compound; space group; case; functional; remark; surface energy [J/m²]
MnSr2O3F(100) surface; P4/nmm; 3.8-Å-thick slab; DFT-r2SCAN; not the ground state; 0.8
Fe2Ir; C2/m; (100) surface, 16.7 Å film; DFT-HSE06; doubtful: it includes the strain energy of another functional's geometry; 2.6
ScGeTe(100) surface; P4/nmm; 13.4-Å-thick slab; DFT-HSE06; doubtful: it includes the strain energy of another functional's geometry; 1.0
Sr2SiO4(100) surface; P2_1/m; 10.4-Å-thick slab; rigid-ion Morse (force field); -; 0.6
Ca3Al2Si2; Immm; (010) surface, 4.5 Å film; DFT (LDA); doubtful: it includes the strain energy of another functional's geometry; 1.0
YSc4N5; C2/m; (100) surface, 18.6 Å film; DFT-r2SCAN; -; 3.1
Ce2O2S; P-3m1; (10-11) surface, 12.1 Å film; PBEsol+SOC; -; 1.3
MnSb2; Pa-3; (001) surface, 6.5 Å film; DFT-HSE06; doubtful: it includes the strain energy of another functional's geometry; 0.5
SnCe(10-10) surface; P6_3/mmc; 7.5-Å-thick slab; DFT-r2SCAN; -; 0.7
BaCa2Mg; P4/mmm; (110) surface, 5.5 Å film; PET-OMAD-S (machine-learned potential); -; 0.4
Rh2FeTi3(110) surface; P4/mmm; 8.2-Å-thick slab; DFT-PBEsol; -; 2.3
Ir3Sc4(0001) surface; R-3m; 7.3-Å-thick slab; r²SCAN+SOC; -; 1.2